formula	space group	case	theory	remark	result
PtLi2O3	C2/m, monoclinic	-	r2SCAN	-	electronic part of the relative permittivity at the r²SCAN level 5.04
CoSeO3·H2O	P-1, triclinic	-	r²SCAN+U	-	magnetic moment per atom 0.00 Bohr magnetons per atom
trirutile TiLi2F6	-	-	r²SCAN+U	-	enthalpy of formation -3.49 eV atom⁻¹
OsPS	P21/c, monoclinic	-	r²SCAN+rVV10	-	calculated Eg (direct) 1.85 eV
BaV3S6I2	P321	-	r2SCAN	-	calculated Eg (direct) 0.60 eV
V5Mg4O9	C2/m, monoclinic	-	r²SCAN+U	-	enthalpy of formation -2.53 eV atom⁻¹
PbCs3O3I	P63/m, hexagonal	-	HSE06	-	calculated Eg (direct) 3.26 eV
VRuBaF9	R3m, rhombohedral	-	r²SCAN+rVV10	-	largest local moment 0.40 μB; Js 0.00 T
FeCuCl4	P-42c, tetragonal	-	a study of an altermagnet's splitting in HSE06 (with r²SCAN+U+rVV10's k-mesh correction)	from a coarse k-mesh	mean altermagnetic spin-splitting energy calculated with the HSE06 hybrid functional 0.044 eV
Cu2Li10BN5	R-3m, rhombohedral	compare: mixture	PBEsol	-	PBEsol band gap 0.00 eV
LaCN2	R-3m, rhombohedral	-	r²SCAN+rVV10	-	cell volume per atom 16.3 Å^3/atom
Ag17Ba2	R-3m, rhombohedral	-	r²SCAN+rVV10	-	bulk modulus B 79 GPa